{"compound": "gas-phase conversion of the N,N'-dimethylacetamidinate complex Rh(Me-amd)(CO)₂ to RhH(Me-amd)Br(CO)₂ by oxidative addition of HBr", "system": "Me-amd: N,N'-dimethylacetamidinate", "method": "ωB97X-D3(BJ)", "remark": "the path may end in a higher isomer of the product", "r(Br···H) in the product (cleaved bond) [Å]": 4.12, "product Mayer bond order for the broken bromine–hydrogen bond": 0.07, "length of the newly formed Rh–Br bond in the product [Å]": 2.58, "Mayer bond order of the product's new rhodium–bromine bond": 0.80, "length of the newly formed Rh–H bond in the product [Å]": 1.54, "Mayer bond order of the product's new rhodium–hydrogen bond": 0.85}